crystal; method; remark; binding energy of the free neutral atom to the sheet (positive if bound) [eV]
Se_i (intralayer) in free-standing monolayer 2H-WSe2; r²SCAN+rVV10; "the same atoms are lower as another defect; not checked against measurements"; -3.41
H adatom defect in free-standing monolayer h-BN; rev-vdW-DF2; not checked against measurements; 0.07
Cu adsorbed on free-standing single-layer 2H-MoTe2; r²SCAN+rVV10; "the same atoms are lower as another defect; not checked against measurements"; 1.77
adsorbed Hf atom (Hf_ad) on free-standing monolayer 1T-SnS2; rev-vdW-DF2; "depends on the cell's size; a carrier spreads over the cell; the same atoms are lower as another defect; not checked against measurements"; 7.18